{"formula": "AuPtRuV", "sg": "#47", "case": "under biaxial strain of +3% in the (100) plane", "xc": "PBEsol+DMFT", "calculated band gap [eV]": 0.00}